crystal	theory	Co-Si bond length in the first product (bond formed by the reaction) [angstrom]	MBO(Co–Si) for the new bond in the first product	Co Hirshfeld charge (first product) [e]
gas-phase silylation reaction Co(CH2CHCH2)(CO)3 + Si2Cl6 → Co(SiCl3)(CO)3 + SiCl3CH2CHCH2	ωB97X-D3(BJ)	2.15	0.94	-0.11